Simulation summary

1. Sn4AuCo [P4/mmm]: r2SCAN meta-GGA Co 3d partial density of states at the Fermi level per eV per Co atom 0.78, Au 5d partial density of states at the Fermi level per eV per Au atom 0.090, Sn 5s partial density of states at the Fermi level per eV per Sn atom 0.092, Sn 5p partial density of states at the Fermi level per eV per Sn atom 0.24
2. Ba6Pt2S [R-3]: r2SCAN meta-GGA Ba 5d partial density of states at the Fermi level per eV per Ba atom 0.77, Pt 5d partial density of states at the Fermi level per eV per Pt atom 0.058, S 3p partial density of states at the Fermi level per eV per S atom 0.15
3. VNbTa14 [Cmmm]: r2SCAN meta-GGA Ta 5d partial density of states at the Fermi level per eV per Ta atom 0.98, Nb 4d partial density of states at the Fermi level per eV per Nb atom 0.92, V 3d partial density of states at the Fermi level per eV per V atom 1.06
4. Fe2Pd9Cu [P4/mmm]: r2SCAN meta-GGA Fe 3d partial density of states at the Fermi level per eV per Fe atom 0.55, Pd 4d partial density of states at the Fermi level per eV per Pd atom 0.73, Cu 3d partial density of states at the Fermi level per eV per Cu atom 0.26
5. BiAu3 [R-3m]: r2SCAN meta-GGA Au 5d partial density of states at the Fermi level per eV per Au atom 0.088, Bi 6s partial density of states at the Fermi level per eV per Bi atom 0.012, Bi 6p partial density of states at the Fermi level per eV per Bi atom 0.69
6. Nb2AgSe4 [P3m1]: r2SCAN+rVV10 Ag 4d partial density of states at the Fermi level per eV per Ag atom 0.024, Nb 4d partial density of states at the Fermi level per eV per Nb atom 1.32, Se 4p partial density of states at the Fermi level per eV per Se atom 0.17
7. MgNi4Au [F-43m]: r2SCAN meta-GGA Ni 3d partial density of states at the Fermi level per eV per Ni atom 0.83, Au 5d partial density of states at the Fermi level per eV per Au atom 0.092
8. Bi2Sr6NSe [P21/c]: r2SCAN+rVV10 Sr 4d partial density of states at the Fermi level per eV per Sr atom 0.58, Bi 6s partial density of states at the Fermi level per eV per Bi atom 0.070, Bi 6p partial density of states at the Fermi level per eV per Bi atom 0.075, N 2p partial density of states at the Fermi level per eV per N atom 0.027, Se 4p partial density of states at the Fermi level per eV per Se atom 0.025
9. AgTi5Sb3 [P63/mcm]: r2SCAN meta-GGA Ti 3d partial density of states at the Fermi level per eV per Ti atom 0.90, Ag 4d partial density of states at the Fermi level per eV per Ag atom 0.066, Sb 5s partial density of states at the Fermi level per eV per Sb atom 0.009, Sb 5p partial density of states at the Fermi level per eV per Sb atom 0.071
10. La2RhCu3Sb4 [P-4m2]: r2SCAN meta-GGA La 5d partial density of states at the Fermi level per eV per La atom 0.59, La 4f partial density of states at the Fermi level per eV per La atom 0.15, Rh 4d partial density of states at the Fermi level per eV per Rh atom 0.84, Cu 3d partial density of states at the Fermi level per eV per Cu atom 0.12, Sb 5s partial density of states at the Fermi level per eV per Sb atom 0.039, Sb 5p partial density of states at the Fermi level per eV per Sb atom 0.41
11. DyFeSi [P4/nmm]: r2SCAN meta-GGA Dy 5d partial density of states at the Fermi level per eV per Dy atom 0.99, Fe 3d partial density of states at the Fermi level per eV per Fe atom 1.03, Si 3p partial density of states at the Fermi level per eV per Si atom 0.17
12. Al2Zn15Zr2 [R-3m]: r2SCAN meta-GGA Zr 4d partial density of states at the Fermi level per eV per Zr atom 1.21, Zn 3d partial density of states at the Fermi level per eV per Zn atom 0.008, Al 3p partial density of states at the Fermi level per eV per Al atom 0.20
13. Sn9InLa2 [P4/mmm]: r2SCAN meta-GGA La 5d partial density of states at the Fermi level per eV per La atom 0.37, La 4f partial density of states at the Fermi level per eV per La atom 0.16, In 5s partial density of states at the Fermi level per eV per In atom 0.12, In 5p partial density of states at the Fermi level per eV per In atom 0.15, Sn 5s partial density of states at the Fermi level per eV per Sn atom 0.062, Sn 5p partial density of states at the Fermi level per eV per Sn atom 0.35
14. Ti4PS5 [C2/m]: r2SCAN meta-GGA Ti 3d partial density of states at the Fermi level per eV per Ti atom 1.07, P 3p partial density of states at the Fermi level per eV per P atom 0.062, S 3p partial density of states at the Fermi level per eV per S atom 0.15
15. Y12Ni6Si [Im-3]: r2SCAN meta-GGA Y 4d partial density of states at the Fermi level per eV per Y atom 0.90, Ni 3d partial density of states at the Fermi level per eV per Ni atom 0.44, Si 3p partial density of states at the Fermi level per eV per Si atom 0.35
16. PdNiLa2Ge4 [Amm2]: r2SCAN meta-GGA La 5d partial density of states at the Fermi level per eV per La atom 0.47, La 4f partial density of states at the Fermi level per eV per La atom 0.090, Ni 3d partial density of states at the Fermi level per eV per Ni atom 0.50, Pd 4d partial density of states at the Fermi level per eV per Pd atom 0.24, Ge 4s partial density of states at the Fermi level per eV per Ge atom 0.054, Ge 4p partial density of states at the Fermi level per eV per Ge atom 0.29